Simulation summary

## CaMg$_2$Rh$_2$ (space group P4/mbm)
r²SCAN results
color coordinate L*: 77
CIELAB a*: 3
CIELAB b*: 1
metric chroma C*$_{ab}$: 3

## Ti$_8$C$_3$N$_3$S$_2$ (space group P-3m1)
r²SCAN results
color coordinate L*: 76
CIELAB a*: 9
CIELAB b*: 11
metric chroma C*$_{ab}$: 14

## NbPdBi (space group I4/mmm)
r²SCAN results
color coordinate L*: 76
CIELAB a*: 0.00
CIELAB b*: 1
metric chroma C*$_{ab}$: 1

## Rh2AgSi (space group P4/mmm)
r²SCAN results
color coordinate L*: 77
CIELAB a*: 4
CIELAB b*: 5
metric chroma C*$_{ab}$: 6

## Ca$_2$Cu$_3$AgAs$_4$ (space group P-4m2)
r²SCAN results
color coordinate L*: 68
CIELAB a*: -4
CIELAB b*: -1
metric chroma C*$_{ab}$: 4

## CaMnC (space group P4/nmm)
r²SCAN+rVV10 results
color coordinate L*: 71
CIELAB a*: 3
CIELAB b*: 17
metric chroma C*$_{ab}$: 17

## NiAuO2 (space group P63/mmc)
r²SCAN+U results
color coordinate L*: 48
CIELAB a*: 12
CIELAB b*: -8
metric chroma C*$_{ab}$: 15

## Nb$_6$PtAu (space group Pm-3)
r²SCAN results
color coordinate L*: 84
CIELAB a*: -1
CIELAB b*: -1
metric chroma C*$_{ab}$: 2